Simulation summary

[PBEsol] ScMn3Ni8 [P3m1], Cu substituting for Mn (next to 3 Mn, 12 Ni and 1 Sc), 1 in 9: substitutional energy = 0.07 eV
[HSE06] Cr2NiB2 [Immm], cobalt atom occupying a nickel lattice site, substituted fraction x = 1/7: substitutional energy = 0.53 eV
[PBEsol] Sr2SnO4 [Cmce], silver atom occupying a strontium lattice site, substituted fraction x = 1/8: substitutional energy = 6.82 eV
[MACE-MPA-0 (machine-learned potential)] Y2Rh5P2 [P4/mmm], selenium atom occupying a phosphorus lattice site, substituted fraction x = 1/8: substitutional energy = 1.28 eV